First-principles data

- PtPdGe2 (Pmc21), (010) surface, 6.1 Å film: BLYP (remark: doubtful: it includes the strain energy of another functional's geometry) surface energy 0.98 J/m2